Within r2SCAN+rVV10, a top Ti atom (originally bonded to 5 O) carrying 1 CF3COO (the surface has 1 H on its O atoms) on clean anatase TiO₂(101) (1.55 nm² supercell) is found to have a Ti Bader charge of 2.35 e, a total Bader charge of the ligands of -0.72 e, an outward displacement Δz of the titanium atom of 0.18 Å, a shortest bond distance from the Ti atom to the surface of 1.81 Å and a number of remaining Ti–surface bonds of 5.
Within DFT-r2SCAN, an interstitial Ti atom in silicon carbodiimide nitride [#41] is found to have a Q_Bader(Ti), q = +3 of 1.87 e, a Q_Bader(Ti), q = +2 of 1.57 e, a Q_Bader(Ti), q = +1 of 1.65 e, a Q_Bader(Ti), q = 0 of 1.75 e, a Q_Bader(Ti), q = -1 of 1.70 e and a Q_Bader(Ti), q = -2 of 1.70 e.